| formula | space group | method | volume [Å³/atom] |
|---|---|---|---|
| AgInI4 | P2/m | PBE+D3(BJ) | 34.7 |